formula; space group; case; theory; result
AlHg2PSe2; Cmc21; -; HSE; E_f -0.48 eV/atom
V2HgTeO8; P-4; -; r²SCAN; volume per atom 18.4 Å³/atom
BiTl2Ca; Fm-3m; -; GGA-PBEsol; "density 9.36 g cm⁻³; DOS(E_F) 0.76 per eV per atom"
SrP; P-62m; -; r2SCAN, averaged at 300 K; average effective mass of holes 0.682 m_e
Ti4GaN3; P63/mmc; -; r²SCAN; E_f -1.65 eV/atom
ZnBe2I4Cl2; Ibam; -; r2SCAN+rVV10; "electron DOS mass 1.21 m_e; electron effective mass in the lightest direction 0.72 m_e; electron effective mass in the heaviest direction 1.75 m_e; energy separation to the next conduction band at the CBM 0.66 eV; DOS effective mass m_d* for holes 6.58 m_e; lowest hole effective mass in any crystal direction 0.92 m_e"
PbClF; Pnma; -; HSE; total magnetic moment per atom 0.00 Bohr magnetons per atom
tetragonal BaCN2; -; -; G0W0 with spin-orbit coupling; theoretical band gap E_g 4.68 eV
Ti2HfO3; P-62m; -; r²SCAN; E_f -2.78 eV/atom
La4H9; I4/mmm; -; r2SCAN+rVV10; "plasma frequency maximized over polarization directions 3.09 eV; plasma frequency spread Δω_p (max − min) 1.31 eV"
ZnRbSb; P63/mmc; -; HSE; theoretical band gap E_g 1.27 eV
GaLa3O6; Cmc21; -; HSE; "theoretical smallest direct gap 5.65 eV; density 6.15 g cm⁻³; energy above the convex hull of competing phases 2 meV per atom"
marcasite-type OsTe2; -; -; r²SCAN; fraction of bulk lattice thermal conductivity retained at a grain size of 50 nm at 300 K (r2SCAN) 36 %
LiSbSe2; C2/c; -; r²SCAN; "density 4.89 g cm⁻³; energy above the convex hull of competing phases -1 meV per atom; cohesive energy per atom 3.01 eV/atom"
high-temperature monoclinic BiPO4; -; -; r²SCAN; low-frequency dielectric constant 22.5
HgB2Se4; I-4; -; r²SCAN; theoretical smallest direct gap 1.58 eV
AlCu17Ni3Zr13; P1; -; r2SCAN, from the Fermi surface; mean free-carrier plasma frequency ω_pl 1.42 eV
TaNbSe2Cl2; Pmn21; -; optB86b-vdW; volume per atom 20.9 Å³/atom
Tl2MgS2; P-3m1; -; DD-r2SCANH with spin-orbit coupling; theoretical band gap E_g 1.60 eV
V2LiO5F; Cm; -; r2SCAN+rVV10; low-frequency dielectric constant 34.7
La2TeI2; P-3m1; -; r2SCAN+rVV10; "density 5.66 g cm⁻³; energy above the convex hull of competing phases -3 meV per atom; cohesive energy per atom 4.51 eV/atom; DOS(E_F) 0.54 per eV per atom"
MgZr4C3; R-3m; -; phonons alone in PBEsol, at 300 K; electronic mean free path ℓ at T = 300 K 13.0 nm
K3Cu3P2; R-3m; -; HSE; Heyd–Scuseria–Ernzerhof (HSE06) energy gap E_g 2.09 eV
TaNaO2; P63/mmc; -; a calculation of effective masses (r2SCAN on HSE06's structure, without spin-orbit coupling); "lowest hole effective mass in any crystal direction 0.62 m_e; m_h* along the heaviest direction 0.95 m_e; splitting between the top two valence bands at the VBM 0.68 eV; minimum energy separation to the next conduction band for states near the CBM 0.25 eV; minimum splitting between the top two valence bands near the VBM 0.43 eV"
AlOI; Pca21; gap: G0W0, wavelength: 230, thickness: 500; r2SCAN+rVV10 with independent particles and G0W0's gap, at long wavelengths; "long-wavelength refractive index (IPA) 1.83; long-wavelength birefringence in the independent-particle approximation 0.145"
RuMgLu2; P4/mmm; -; r²SCAN; E_f -0.38 eV/atom
PdRb3F5; Pnma; -; r2SCAN+rVV10; total magnetic moment per atom 0.00 Bohr magnetons per atom
Mn2BiLaO6; R3; -; r²SCAN; total magnetic moment per atom 0.80 Bohr magnetons per atom
NbFeRu2; P4/mmm; -; r²SCAN; volume per atom 14.6 Å³/atom
Pt2SrGe2; P4/nmm; -; r²SCAN; E_f -0.85 eV/atom
GaTl2LiF6; Fm-3m; -; DD-RSH-CAM with spin-orbit coupling; theoretical band gap E_g 6.63 eV
CaCdSe4C4N4; I-4; -; r²SCAN; volume per atom 22.4 Å³/atom